DFT results

Within PBEsol on r2SCAN geometries, one impact of a neutral 25 eV Kr atom on adsorbate-free buckled-dimer Si(100)-p(2×2) surface (normal incidence, impact parameter 1.79 Å to a topmost Si and 0.84 Å to a second Si 1.4 Å below the top, T = 0 K, at maximum force on the projectile) (remark: not checked against measurements; one trajectory, not a mean) is found to have a potential energy referenced to the undisturbed surface and a distant projectile of 6.82 eV. Within r2SCAN+rVV10 on r2SCAN geometries, one impact of a neutral 50 eV Ar atom on Mo(110), with half a layer of O in threefold hollows (2×1) (incident at 75° from the normal, on a line that passes 1.74 Å from O 1.1 Å above the top and 1.92 Å from O 1.1 Å above the top, slab at 0 K, at the moment of the greatest force on the projectile) (remark: not checked against measurements; one trajectory, not a mean) is found to have a potential energy referenced to the undisturbed surface and a distant projectile of 7.16 eV. One impact of a neutral 25 eV Br atom on rearranged form of bare β-Si3N4(0001) (incident along the normal, on a line that passes 1.78 Å from N 0.8 Å below the top and 0.46 Å from Si 1.9 Å below the top, slab at 0 K, at the moment of the greatest force on the projectile) was studied in RPBE on r2SCAN geometries (remark: not checked against measurements; one trajectory, not a mean), where its potential energy referenced to the undisturbed surface and a distant projectile equals 11.02 eV.